Calculated properties

[LDA] Ge3Si7 in Cm, +1% biaxial strain in the (100) plane: mean electron mass = 0.26 m_e
[PBEsol] Sr3Ti2SnO9 in P4/mmm, -1.6% uniaxial strain along [001]: mean electron mass = 0.61 m_e